Computed values

Formula & Space group & System & Theory & Result \\
\hline
Tl3NbSe4 (thallium niobium selenide) & No. 217 & temperature: 600, doping: 21 & a constant relaxation time in r2SCAN & thermoelectric power for 10²¹ electrons/cm³ at 600 K assuming a constant relaxation time -204 uV/K; CRTA Seebeck coefficient α at a p-type doping level of 10²¹ cm⁻³ and 600 K 131 uV/K \\
HfS2 (hafnium sulfide) & No. 166 & temperature: 600, doping: 21 & a constant relaxation time in r2SCAN with spin-orbit coupling & thermoelectric power for 10²¹ electrons/cm³ at 600 K assuming a constant relaxation time -91 uV/K; CRTA Seebeck coefficient α at a p-type doping level of 10²¹ cm⁻³ and 600 K 107 uV/K \\
cubic double perovskite Ba2MgWO6 & - & temperature: 600, bands: hse06, doping: 21 & Boltzmann transport at a constant relaxation time (r2SCAN's bands fitted to HSE06's, with spin-orbit coupling) & thermoelectric power for 10²¹ electrons/cm³ at 600 K assuming a constant relaxation time -151 uV/K; conductivity mass for n-type doping of 10²¹ cm⁻³ at 600 K 1.50 m₀; Fermi surface complexity factor at an electron concentration of 10²¹ cm⁻³ and 600 K 3.0; maximum n-type power factor at 600 K (τ = 10 fs) 43.2 μW/(cm K²); maximum n-type power factor along the best axis at 600 K (τ = 10 fs) 43.2 μW/(cm K²); best-to-worst-axis S²σ ratio at 600 K, at the electron concentration that maximises the best-axis S²σ 1.0 \\
Rb2Ni3S4 (rubidium nickel sulfide) & No. 69 & temperature: 600, doping: 21 & a constant relaxation time in r2SCAN with spin-orbit coupling & thermoelectric power for 10²¹ electrons/cm³ at 600 K assuming a constant relaxation time -153 uV/K; CRTA Seebeck coefficient α at a p-type doping level of 10²¹ cm⁻³ and 600 K 165 uV/K \\
CsK2As (cesium potassium arsenide) & No. 225 & temperature: 600, doping: 21 & a constant relaxation time in r2SCAN with spin-orbit coupling & thermoelectric power for 10²¹ electrons/cm³ at 600 K assuming a constant relaxation time -59 uV/K; CRTA Seebeck coefficient α at a p-type doping level of 10²¹ cm⁻³ and 600 K 184 uV/K \\